Ba-site Sc in monoclinic ZrHfSrBaO6 (P21) (on 1 of 4 sublattice sites) was studied in DFT (PBEsol) (remark: doubtful: the result may have an error that comes from the set-up or the analysis), where its doped-site bond distance d_avg, averaged over the 12 nearest neighbours equals 2.815 Å.

monoclinic Pd7V5 (C2/m) was studied in optPBE-vdW, where its mean density of states in a window of roughly ±0.4 eV centred on E_F equals 1.025 states/eV per atom.